DFT results

[ωB97M-V//ωB97X-D3(BJ)] gas-phase dissociation triaz⁺ → (CH3)2CHNNNC(CH3)2 + H⁺, parent molecule: the neutral radical of the 1,3-diisopropyltriazenido ligand (remark: not checked against measurements): dissociation energy at 0 K = 8.33 eV
[LAK on r2SCAN geometries] amorphous In-Ga-Zn oxide (In:Ga:Zn = 4:2:3), O atom (bonded to 1 In, 1 Ga and 2 Zn; 3.42 Å from the defect) at an O vacancy (charge +2; the missing O was bonded to 2 In and 2 Ga; nearest metals Ga at 2.3 Å, In at 2.3 Å, Ga at 2.6 Å, In at 2.6 Å and In at 3.4 Å) (remark: such values missed their lab check; a learned potential made the glass; the sign means little, as η is near 1): ¹⁷O QCC (C_Q) = -2.03 MHz
[a mean-field microkinetic model on rev-vdW-DF2 (worse than guessing on published processes)] thermal ABC-type ALD of Al3Sc (A = ScCl3, B = AlI3, C = H2) on Al/Sc-terminated Al3Sc(111), doses: 10 Pa for 2 s then 100 Pa for 10 s then 100 Pa for 10 s, with 5 s purges (remark: this model missed its lab check; no growth of Al3Sc, with solid ScI3 favoured; that may be false, as this functional puts deposition too far uphill; growth may be false, as a reactant would probably just condense): net per-cycle Al growth at 100 °C = 0.00 atoms/nm², net per-cycle Sc growth at 100 °C = 0.00 atoms/nm²
[ωB97M-V/SMD//B3LYP-D4] the aqueous cleavage of the Si-N bond of Si(NH2)3-NHSiH3 (a cluster model of silicon nitride) by water (helped by H2SO4), 3 further explicit waters, etchant at 1 mol/L, its parts already together, associative path (remark: this method missed its lab check; the vibrations don't confirm a saddle): Gibbs energy of the sixth transition state relative to the separated reactants (H transfer, 25 °C) = -88.4 kJ/mol
[a mean-field microkinetic model on r2SCAN+rVV10//rev-vdW-DF2 (worse than guessing on published processes)] Ir(111) surface under thermal ALD of Ir with IrH(CO)4, HI and H2 supplied in turn, doses: 10 Pa for 2 s then 100 Pa for 10 s then 100 Pa for 10 s, with 5 s purges (remark: this model missed its lab check; the model has no sink for the precursor's carbon, so any that stays limits growth; no sign that the precursor is stable): maximum ALD window temperature in a 50–400 °C scan = 100 °C
[r2SCAN ΔSCF on r2SCAN+rVV10 geometries] β-Si3N4(0001) termination carrying 6.0 NH2 + 6.0 NH per nm², C atom (in C10H24N3W; bonded to 3 H and N; one of 2 alike) of the adsorbed product of the step N-H* + W(NtBu)2(NMe2)2 → N-W(NtBu)2(NMe2)* + HNMe2, coverage 0.67 per nm² (remark: not checked against measurements; the product may have lower forms): core-level C 1s binding-energy shift (relative to C bonded to 3 H and N in gaseous W(NtBu)2(NMe2)2) = -0.99 eV, initial-state part of the C 1s shift (relative to C bonded to 3 H and N in gaseous W(NtBu)2(NMe2)2) = -0.18 eV, final-state (screening) part of the C 1s shift (relative to C bonded to 3 H and N in gaseous W(NtBu)2(NMe2)2) = -0.81 eV
[RPBE ΔSCF on r2SCAN+rVV10 geometries] bare (110) face of RuAl, F atom (bonded to Al and 2 Ru of the surface) of reacted SF4 (split into FS (on Ru), F (on Al) and 2 × F (on Al and Ru)), coverage 1.00 per nm² (remark: not checked against measurements; other products may be lower): F 1s CLS w.r.t. site-averaged S-bound F in SF4(g) (adsorbate-free surface WF added) = -4.95 eV
[HSE06 hybrid DFT] cubic yttrium sesquioxide, H at an interstitial site, charge 0, spin 1/2, about C3 symmetry, nucleus: Y with 6 O at 2.25 to 2.33 Å, 4.43 Å from the atom with the most spin, mean of 3 alike (remark: this charge is never the stable one; the isotropic part lacks core polarization): ⁸⁹Y isotropic hyperfine coupling constant = -1.82 MHz, A_dip(⁸⁹Y) (A∥ = A_iso + 2A_dip) = -0.24 MHz
[optB88-vdW//rev-vdW-DF2] BH3* → BH2* + H* on Ru(0001) already carrying 11.8 × 10¹⁴ F adatoms/cm², 1.02 nm² cell (remark: the same calculation in rev-vdW-DF2 missed its lab check on clean surfaces' barriers; the barrier may be too high, as the path starts above the reactants' lowest state; any barrier to entering the layer is left out): transition-state energy relative to the gas-phase reactant = -0.05 eV
[r2SCAN ΔSCF on HSE06 geometries] amorphous Hf0.5Zr0.5O2 on amorphous SiO2, Zr atom (bonded to 6 O at 1.99 to 2.58 Å; 5.7 Å into the amorphous Hf0.5Zr0.5O2 from the interface) in a stack (remark: atoms' shifts narrowly missed their lab check; one small model of the interface): Zr 3d core-level shift with respect to the mean binding energy in the a-Hf0.5Zr0.5O2 interior = -0.05 eV
[HSE06 on r2SCAN geometries] amorphous In-Ga-Zn-O (In:Ga:Zn = 3:1:2), O atom (bonded to 2 In and 1 Ga at 1.87 to 2.12 Å), defect-free, quenched sample 6 (remark: such values missed their lab check; a learned potential made the glass): ¹⁷O QCC (C_Q) = 4.88 MHz
[ωB97M-V//r2SCAN+rVV10] α-AlF3, (11-20) surface, reaction AlH* + F* + SiH4(g) → AlH2* + SiH3F(g) at a top Al atom (originally bonded to 5 F), 1.39 nm² cell (remark: not checked against measurements): energy change on ligand uptake = 1.20 eV
[HSE06 on r2SCAN geometries] amorphous In-Ga-Zn-O (In:Ga:Zn = 2:1:1), In atom (bonded to 5 O and 1 H; to 6 O without the defect; 2.14 Å from the defect) at an O vacancy holding one H (charge -1; as H on metal; the missing O was bonded to 1 In, 1 Ga and 1 Zn; nearest metals Zn at 1.9 Å, In at 2.2 Å, Ga at 2.4 Å, Ga at 3.0 Å and Ga at 3.4 Å) (remark: such values missed their lab check, which had only other elements; a learned potential made the glass; metals trap two of the electrons, and in HSE06 such forms are almost never as stable as charge +1; includes a lasting rearrangement of the glass): ¹¹⁵In quadrupolar coupling constant C_Q = -262 MHz
[transition-state theory on HSE06-D3(BJ)//r2SCAN+rVV10] amorphous SiO2 with 4.1 OH per nm², reaction O-H* + Mo(NtBu)2(NMe2)2 → O-Mo(NtBu)2(NMe2)* + HNMe2 (Mo(NtBu)2(NMe2)2 = bis(tert-butylimido)bis(dimethylamido)molybdenum) at a full inhibitor layer of butylphosphonic acid (bound by BuPO3H2 + OH* → PC4H10O3* + H2O; 3.4 per nm²), less one molecule per cell,, 1.45 nm² cell, gas at 10 Pa (remark: not checked against measurements; a lower path may exist; one patch of a glass that a learned potential made; the slab has a lower form; with estimated vibrations): log10 of the forward rate constant from the adsorbed state (s⁻¹) at 250 °C = -1.7
[rev-vdW-DF2] vacancy of S in free-standing monolayer PdS2 (pentagonal): ground-state charge for electron chemical potential at midgap = 0.00 e
[rev-vdW-DF2//r2SCAN+rVV10] HCl on the fluorinated (111) surface of bixbyite In2O3 carrying 10.1 F atoms per nm², coverage 0.56 per nm², reacted: split into Cl (on In) and H (on F), 1 Cl-H bond opened (remark: not checked against measurements; one of several forms of this termination; other products may be lower): reactive adsorption energy E_ads vs. gas-phase adsorbate (more negative = stronger binding) = -0.97 eV